crystal & symmetry & system & functional & remark & result \\
\hline
GaSb & F-43m & slip by 1/6[11-2] on the (111) plane, in the glide set & r2SCAN & - & magnitude of the slip displacement vector 2.504 angstrom \\
4H-SiC & P63mc & Mg on Si's site, 4H polytype, charge -2, C3v symmetry, local vibrational mode: the 4th highest of 4, mostly of atoms other than the defect's Mg, in a phonon gap & r2SCAN & its lab check passed, but had no case like this & harmonic vibrational frequency 697 cm-1; harmonic vibrational wavenumber after ²⁴Mg → ²⁶Mg substitution of the defect Mg atom 695 cm-1; wavenumber ν̃ in the harmonic approximation (C-13 rather than C-12 at a site 2.09 Å away from the defect's Mg) 685 cm-1 \\